Calculated properties

According to DFT-PBEsol, IrNiGe (P4/nmm) (remark: without LO-TO splitting) has a highest optical phonon frequency at Γ of 292 1/cm.
At the DFT-PBEsol level, Sr$_{2}$Sc$_{2}$O$_{5}$ (C2/m) shows an atomic volume of 14 Å3/atom.
At the HSE06+D3 level, HfW$_{2}$O$_{8}$ (P-3m1) (under biaxial strain of +1.6% in the (0001) plane) shows a lattice parameter a of 5.937 angstrom, an average nearest-neighbor distance of 1.793 angstrom, a shortest center-to-vertex distance in the W coordination polyhedron of 1.717 angstrom and a d$_{max}$ from W to its first coordination shell of 1.799 angstrom.
According to DFT (LDA), PbBrI (R-3m) (under biaxial strain of -1% in the (0001) plane) has an energy relative to the unstrained structure of 0.711 meV/atom and an average in-plane stress (tensile positive) of -0.323 GPa.
According to MACE-MPA-0 (machine-learned potential), ZrVRu$_{2}$ (Fm-3m) has a ΔE$_{f}$ of -0.3 eV/atom.
According to DFT-PBEsol, CsRbLi$_{2}$Te$_{2}$ (P4mm) has a compression modulus of 18 GPa.
According to DFT-HSE06, Ba2MgF6 (I4/mmm) (-0.75% biaxial strain in the (001) plane) has a theoretical smallest direct gap of 8.952 eV.
According to HSEsol, Mg3AsCl3 (Pm-3m) has a theoretical smallest direct gap of 3.063 eV.
At the SevenNet-0 (machine-learned potential) level, MgTi$_{2}$Mo (P4/mmm) (remark: doubtful: it relaxed to a cell whose proportions differ from the given one's by over 8%) shows a compression modulus of 91 GPa.
According to PET-OMat-S (machine-learned potential), SrSnSeO6 (P312) (on the lattice of SrSnTeO6) has a lowest ω$_{opt}$(Γ) (< 0 if imaginary) of 104.6 1/cm.
According to DFT-r2SCAN, In3P2Sb (P3m1) has an atomic volume of 29 Å3/atom.
At the N12 level, CdSnPAs (I2$_{1}$2$_{1}$2$_{1}$) (under biaxial strain of -1% in the (100) plane) shows an atomic volume of 26 Å3/atom.
At the PET-OMAD-S (machine-learned potential) level, BeSiSb$_{2}$ (I-42d) shows an atomic volume of 24 Å3/atom.
According to DFT-r2SCAN, MnPt$_{5}$ (Cmmm) (remark: without LO-TO splitting) has a highest optical phonon frequency at Γ of 216 1/cm.
According to DFT-PBEsol, VMoC (P31m) has a lowest ω$_{opt}$(Γ) (< 0 if imaginary) of 168.5 1/cm, an e-ph resistivity at 300 K (I ∥ ab) of 39.79 uOhm cm, a phonon-limited resistivity along the c axis at 300 K of 31.24 uOhm cm, an electron-phonon coupling constant λ of 0.503 and a 300 K electron mean free path of 3.283 nm.
According to DFT-PBEsol, Sr$_{2}$Ca$_{2}$Zn$_{2}$BiAs$_{3}$ (Cm) has a shear modulus (VRH average) of 30.42 GPa, a polycrystalline Young's modulus (Hill) of 74.66 GPa, a highest Γ-point phonon frequency of the simulation cell of 251.1 1/cm, an excess enthalpy over a mechanical mixture of Cmc21 SrCaZnAs$_{2}$ and Cmc21 SrCaZnBi$_{2}$ of 13.66 meV/atom, a Poisson's ratio (Hill) of 0.227 and a polycrystalline longitudinal sound velocity of 4.034 km s⁻¹.